{"formula": "Ca2MnTaO6", "sg": "P2_1/c", "xc": "r2SCAN+U", "enthalpy of formation [eV atom⁻¹]": -3.1}
{"formula": "CaPdP2O7", "sg": "Imma", "xc": "r²SCAN", "enthalpy of formation [eV atom⁻¹]": -2.3}
{"formula": "LiGe2O2(AsO4)", "sg": "C2/c", "xc": "r²SCAN", "enthalpy of formation [eV atom⁻¹]": -1.7}
{"formula": "WSb2S", "sg": "C2/m", "xc": "r²SCAN", "enthalpy of formation [eV atom⁻¹]": -0.3}
{"formula": "K3Tl2O4", "sg": "C2/c", "xc": "r²SCAN", "enthalpy of formation [eV atom⁻¹]": -1.1}
{"formula": "La2ScAl2", "sg": "P4/mbm", "xc": "r²SCAN", "enthalpy of formation [eV atom⁻¹]": -0.3}
{"formula": "Fe2Bi3", "sg": "R-3c", "xc": "r²SCAN", "enthalpy of formation [eV atom⁻¹]": 0.3}
{"formula": "CoAgZn6", "sg": "P4/mmm", "xc": "r²SCAN", "enthalpy of formation [eV atom⁻¹]": 0.0}